| crystal | case | method | remark | free-surface segregation energy from a substitutional site in bulk Mo (negative if bound) (solute at its most stable site on either fracture surface) [eV] |
|---|---|---|---|---|
| Pt at the Σ13 (431)[-111] symmetric tilt grain boundary in bcc Mo | one solute atom per 1.01 nm² | DFT (r2SCAN) | not checked against measurements | -1.60 |